According to optB88-vdW//rev-vdW-DF2, Al(CH₂CHCH₂)(N(CH₃)₂) adsorbed on Al/Ni-terminated NiAl(110) (remark: the same calculation in rev-vdW-DF2 missed its lab check) has a formation energy (reference phases: Al(s), CH₄(g), NH₃(g), H₂(g)) of 2.70 eV. According to DD-PBE0, the F_O defect in a-Ga-Zn-O (Ga/Zn = 1/1) (O site, originally CN = 4 with r(O–Ga) = 1.92, 1.96 Å and r(O–Zn) = 2.00, 2.21 Å, EC − EF = 0, w.r.t. ½F₂ and ½O₂) (remark: a learned potential made the glass; not checked against measurements; one site in one model) has a defect formation energy, q = +1 of 0.30 eV. At the HSE06 level, an interstitial N2 molecule in amorphous InGaZnO4 (at a site beside a void where it rests at charge 0 as an N2 molecule, with N bonded to no metal, and N bonded to no metal, Fermi level at the conduction band minimum, against N2 gas) (remark: a learned potential made the glass; not checked against measurements; without dispersion; one site in one model; includes a lasting rearrangement of the glass) shows a defect formation energy, q = 0 of 1.40 eV. According to optB88-vdW//rev-vdW-DF2, SiH₃SiH₂(ad) on an Ir(111) slab preloaded with 3.1 acac ligands per nm² (1.61 nm² cell, acac: acetylacetonate) (remark: the same calculation in rev-vdW-DF2 missed its lab check on clean surfaces; the layer rearranges into a higher form than its reference, and a lower one may exist; the layer has a lower arrangement that the search missed; the search may have missed a lower arrangement of the layer) has a ΔE_form (ref. SiH₄(g) and H₂(g)) of -1.12 eV. According to r²SCAN+rVV10//rev-vdW-DF2, CHCCHCHC adsorbed on Al-terminated γ-TiAl(110) (remark: the same calculation in rev-vdW-DF2 missed its lab check; the slab's lower magnetic state isn't used) has a ΔE_form (ref. CH₄(g) and H₂(g)) of 5.87 eV. According to r²SCAN+rVV10//rev-vdW-DF2, AlCl₄ on Al-terminated θ-CuAl₂(001) (remark: the same calculation in rev-vdW-DF2 missed its lab check; some starts fell apart, so it may be short-lived) has an E_f [reference phases: Al(s), HCl(g), H₂(g)] of -6.67 eV. At the r2SCAN level, a substitutional nitrogen impurity (N_O) in amorphous In-Ga-Zn-O of composition In:Ga:Zn = 5:1:6 (O site originally coordinated by two Zn (1.90, 1.93 Å) and one In (2.09 Å), Fermi level at the CBM, referenced to ½N₂ and ½O₂) (remark: a learned potential made the glass; not checked against measurements, and a related check on crystals missed; one site in one model) shows a defect formation energy, q = +1 of 5.21 eV and a defect formation energy, q = -1 of 4.24 eV. At the RPBE//rev-vdW-DF2 level, Ru(C2H5)Cp adsorbed on Ru(10-15) (remark: the same calculation in rev-vdW-DF2 missed its lab check) shows an E_f [reference phases: Ru(s), CH₄(g), H₂(g)] of 7.18 eV.